1. Sn₄RuNi₃La₂ (space group P4̄m2): r²SCAN density of states at the Fermi level 0.54 per eV per atom
2. Nb6FeIn (space group Pm-3): r²SCAN density of states at the Fermi level 0.86 per eV per atom
3. YSc2Ru2 (space group P4/mbm): r²SCAN density of states at the Fermi level 0.43 per eV per atom
4. In₃Ni₂Ca₃ (space group C2/m): r²SCAN density of states at the Fermi level 0.45 per eV per atom
5. BiGa₂Y (space group P4/mmm): r²SCAN density of states at the Fermi level 0.27 per eV per atom
6. Pd₂Ba₃ (space group R3̄): r²SCAN density of states at the Fermi level 0.58 per eV per atom
7. In₆MgY₅ (space group Immm): r²SCAN density of states at the Fermi level 0.56 per eV per atom
8. LaBN (space group Cmcm): r²SCAN density of states at the Fermi level 0.27 per eV per atom
9. SnAuLa (space group P6₃mc): r²SCAN density of states at the Fermi level 0.11 per eV per atom
10. Ni₅Si₂P₃ (space group Pbca): r²SCAN density of states at the Fermi level 0.29 per eV per atom
11. Ag₂SrNa₂As₂ (space group R3̄m): r²SCAN density of states at the Fermi level 0.005 per eV per atom
12. Ga₃Rh₂Ca₂ (space group C2/m): r²SCAN density of states at the Fermi level 0.36 per eV per atom
13. La4PtCu3 (space group Pmm2): r²SCAN density of states at the Fermi level 0.85 per eV per atom
14. RhAu8 (space group I4/mmm): r²SCAN density of states at the Fermi level 0.50 per eV per atom
15. Ag₅As (space group Amm2): r²SCAN density of states at the Fermi level 0.26 per eV per atom
16. Y₆GeTe₂S₃ (space group C2/m): r²SCAN density of states at the Fermi level 0.36 per eV per atom
17. Ag₃Pd₆Ge (space group P2₁/m): r²SCAN density of states at the Fermi level 0.38 per eV per atom
18. IrAlFeO₆ (space group P3̄1c): r2SCAN+U density of states at the Fermi level 0.075 per eV per atom
19. MnPd9Sb2 (space group P4/mmm): r²SCAN density of states at the Fermi level 0.23 per eV per atom
20. Ga₇Ni₂La₃ (space group R3̄m): r²SCAN density of states at the Fermi level 0.45 per eV per atom
21. CaRuAl11 (space group C2/m): r²SCAN density of states at the Fermi level 0.38 per eV per atom
22. Mg3Pd2In (space group P4/mmm): r²SCAN density of states at the Fermi level 0.33 per eV per atom
23. Ca2MgAu3 (space group P-3m1): r²SCAN density of states at the Fermi level 0.51 per eV per atom
24. Ru4Al3Ge (space group Pmmm): r²SCAN density of states at the Fermi level 0.67 per eV per atom
25. TaMo7 (space group Cmmm): r²SCAN density of states at the Fermi level 0.48 per eV per atom
26. TiCu4In (space group F-43m): r²SCAN density of states at the Fermi level 0.54 per eV per atom
27. V8CrAl2 (space group C2/m): r²SCAN density of states at the Fermi level 0.62 per eV per atom
28. PtIr₃Sr₂As₄ (space group P4̄m2): r²SCAN density of states at the Fermi level 0.44 per eV per atom
29. SnNi₅Lu (space group Pnma): r²SCAN density of states at the Fermi level 0.81 per eV per atom
30. RhMgCa₂Sr (space group P4/mmm): r²SCAN density of states at the Fermi level 0.63 per eV per atom
31. Ni3Pt12Zn (space group P4/mmm): r²SCAN density of states at the Fermi level 1.18 per eV per atom
32. MgAg6Al2 (space group C2/c): r²SCAN density of states at the Fermi level 0.24 per eV per atom